DFT results

At the r2SCAN+DMFT at 600 K with a fixed double counting, paramagnetic, with an assumed rate for phonons level, CsFe4Te4 in No. 65 (double counting: fixed, bands: r2scan, kelvin: 600) shows an electrical resistivity at 600 K from dynamical mean-field theory of 1009 μΩ cm and a S(600 K) from paramagnetic DMFT of -8 μV K⁻¹.

At the r2SCAN+DMFT at 600 K with a fixed double counting, paramagnetic, with an assumed rate for phonons level, L11 CoPt (double counting: fixed, bands: r2scan, kelvin: 600) shows an electrical resistivity at 600 K from dynamical mean-field theory of 28 μΩ cm.

According to r2SCAN+DMFT at 600 K, paramagnetic, with an assumed rate for phonons, Cu3RuO6 in No. 148 has an electrical resistivity at 600 K from dynamical mean-field theory of 326 μΩ cm and a DMFT Seebeck coefficient at 600 K of -23 μV K⁻¹.

At the r2SCAN+DMFT at 600 K, paramagnetic, with an assumed rate for phonons level, Ruddlesden–Popper Sr3V2O7 (double counting: following, bands: r2scan, kelvin: 600) (remark: with mostly assumed scattering) shows an electrical resistivity at 600 K from dynamical mean-field theory of 150 μΩ cm.